Computed values

## C10H8N8 (P-1)
r2SCAN+rVV10 shifted to the HSE06 gap results
n(589 nm) at 9° from the b axis: 1.57
refractive index at 589 nm in a direction 11° from the a axis: 2.05
n (λ = 589 nm, E nearly ⊥ ab): 2.37

## orthorhombic gold tin telluride (AuSnTe) (Pca2_1)
r2SCAN+rVV10 results
n(Te 5s) per atom summed over filled states: 1.9
E_F-referenced center of mass of the occupied Te 5s partial DOS: -11.64 eV
n(Te 5p) per atom summed over filled states: 4.3
E_F-referenced center of mass of the occupied Te 5p partial DOS: -3.29 eV

## monoclinic La3Fe4CmO12 (Pm)
r2SCAN+U results
E above hull: 3 meV atom⁻¹
density ρ: 7.38 g/cm³
M_tot: 7 μB per formula unit
formation energy per atom including spin-orbit coupling: -2.808 eV per atom

## SrIrGe2Si (I4mm)
r2SCAN meta-GGA results
interband contribution to ε_2 at 3 eV: 13
interband contribution to ε_2 at 5 eV: 9.2